Simulation summary

We ran CCSD(T) with measured sublimation enthalpies on the reaction IrCl(CO)3(g) + HCOOH(g) → Ir(s) + CO2(g) + 3 CO(g) + 1/2 H2(g) + HCl(g) and found that its ΔH<sub>rxn</sub>(298 K) is 1.15 eV.
We ran ωB97M(2) with measured sublimation enthalpies on the reaction Rh(cod)Cp(g) + 29 N2O(g) → Rh(s) + 13 CO2(g) + 11/2 H2(g) + 29 N2(g) + 3 H2O(g) (cod: 1,5-cyclooctadiene) (remark: the same calculation in ωB97M-V missed its lab check) and found that its ΔH<sub>rxn</sub>(298 K) is -86.97 eV.
We ran CCSD(T) with measured sublimation enthalpies on the reaction MoO2Cl2(g) + 3 SiH4(g) → Mo(s) + SiCl2(g) + 2 SiH3OH(g) + 2 H2(g) and found that its ΔH<sub>rxn</sub>(298 K) is -2.15 eV.
When the reaction Ru(Me-amd)2(CO)2(g) + SiH3N(CH3)2(g) → RuSi(s) + 2 CH3NCCH2(g) + CH3NCH2(g) + 2 HCN(g) + 2 CO(g) + 5 H2(g) (Me-amd: N,N'-dimethylacetamidinate) is calculated with ωB97M(2) with measured sublimation enthalpies and rev-vdW-DF2's formation energy of the solid (remark: the same calculation in ωB97M-V missed its lab check), the ΔH<sub>rxn</sub>(298 K) is 7.57 eV.
When Mo(PF<sub>3</sub>)<sub>6</sub>(g) + 2 SiHCl<sub>3</sub>(g) + 2 H<sub>2</sub>(g) → MoSi<sub>2</sub>(s) + 6 PF<sub>3</sub>(g) + 6 HCl(g) is calculated with ωB97M-V with measured sublimation enthalpies and rev-vdW-DF2's formation energy of the solid (remark: this method missed its lab check), the ΔH<sub>rxn</sub>(298 K) is 5.39 eV.
When the reaction 5/2 Zn(C2H5)2(g) + RuF5(g) → Ru(s) + 5/2 ZnF2(g) + 5/2 C2H4(g) + 5/2 C2H6(g) is calculated with ωB97M-V with measured sublimation enthalpies (remark: this method missed its lab check), the ΔH<sub>rxn</sub>(298 K) is -6.78 eV.
We ran ωB97M(2) with measured sublimation enthalpies and rev-vdW-DF2's formation energy of the solid on the reaction Ni(CH2CHCH2)Cp(g) + 1/3 Si3H8(g) → NiSi(s) + 8/5 CpH(g) + 23/15 H2(g) (remark: the same calculation in ωB97M-V missed its lab check) and found that its ΔH<sub>rxn</sub>(298 K) is -0.22 eV.
When the reaction 5 Rh(acac)3(g) + 3 SiHCl3(g) + 21/2 H2(g) → Rh5Si3(s) + 15 CH3CCH(g) + 15 CH2CO(g) + 9 HCl(g) + 15 H2O(g) (acac: acetylacetonate) is calculated with ωB97M-V with measured sublimation enthalpies and rev-vdW-DF2's formation energy of the solid (remark: this method missed its lab check), the ΔH<sub>rxn</sub>(298 K) is 39.75 eV.